Simulation summary

[hybrid DFT (HSE06)] Ni5GeS2 in I4/mmm, No. 139: highest Ni on-site moment magnitude within atom-centered spheres = 0.57 Bohr magnetons
[hybrid DFT (HSE06)] KCuCoCl5 in C2/c, No. 15: highest Co on-site moment magnitude within atom-centered spheres = 2.59 Bohr magnetons, highest Cu on-site moment magnitude within atom-centered spheres = 0.66 Bohr magnetons, highest Cl on-site moment magnitude within atom-centered spheres = 0.12 Bohr magnetons
[hybrid DFT (HSE06)] Rb2VCl3F in Immm, No. 71: highest V on-site moment magnitude within atom-centered spheres = 2.25 Bohr magnetons
[hybrid DFT (HSE06)] Rb4Mn3F10 in I4/mmm: highest Mn on-site moment magnitude within atom-centered spheres = 4.27 Bohr magnetons
[hybrid DFT (HSE06)] K2HgAcF8 in P-1, No. 2: highest Hg on-site moment magnitude within atom-centered spheres = 0.34 Bohr magnetons, highest F on-site moment magnitude within atom-centered spheres = 0.17 Bohr magnetons
[hybrid DFT (HSE06)] PrCrO3 in Pnma (remark: 4f moments left out): highest Cr on-site moment magnitude within atom-centered spheres = 2.41 Bohr magnetons [lab value: ordered moment 2.5 μB (orthorhombic perovskite, for Cr, neutron diffraction)]
[hybrid DFT (HSE06)] Ba2YCoO5 in P2_1/c, No. 14: highest Co on-site moment magnitude within atom-centered spheres = 2.85 Bohr magnetons, highest O on-site moment magnitude within atom-centered spheres = 0.22 Bohr magnetons
[hybrid DFT (HSE06)] Co2PdGe2 in P4/mbm, No. 127: highest Co on-site moment magnitude within atom-centered spheres = 1.29 Bohr magnetons